{"compound": "gas-phase dissociative electron attachment e⁻ + FeCpEt(CO)2 → FeCp(CO)2⁻ + C2H5", "method": "ωB97M-V//ωB97X-D3(BJ)", "remark": "not checked against measurements; the double hybrid and the other functionals disagree", "minimum energy thermochemically required for the reaction at 0 K [eV]": 0.65}
{"compound": "carbon substituting for oxygen together with added hydrogen near the amorphous HfO2/amorphous In3GaZn2O8 interface", "system": "a-In3GaZn2O8 side of interface 1, d = 0.5 Å", "method": "r2SCAN meta-GGA", "remark": "one site in one model; one charge is only metastable; the glass itself may hold the carrier; the passivant doesn't stay bonded at the defect; includes a wider rearrangement of the stack; the same calculation in HSE06 missed its lab check", "E(+5/+4) − EV, with EV of amorphous In3GaZn2O8 [eV]": 1.73, "E(+3/-1) − EV, with EV of amorphous In3GaZn2O8 [eV]": 1.49}
{"compound": "bare (110) surface of RuO2", "system": "ordered monolayer of the phosphonic acid C12H27O3P (R-PO(OH)2 → RPO3H* + H*, R = dodecyl, H* on a surface anion), packing density 3.4 molecules/nm², 2 per supercell", "method": "rev-vdW-DF2", "remark": "r2SCAN+rVV10's magnetism here may be an artefact; a proton has passed between the heads, so the equation gives their average form; without spin, though the layer may be magnetic", "number of tail bonds in the gauche conformation [per cell]": 0, "average number of bonds to the surface [per molecule]": 1.5, "average O(molecule)–Ru(surface) bond distance [Å]": 2.05}
{"compound": "triniobium aluminide (Nb3Al)", "space_group": "Pm-3n", "system": "free-standing 1.01 nm thick (110) film, 11 atomic layers thick, Nb surface and Al subsurface layers on each side, 0.92 Å apart before relaxation", "method": "PBEsol on rescaled r2SCAN geometries", "remark": "this method missed its lab check on elements' work functions", "workfunction ϕ [eV]": 3.62}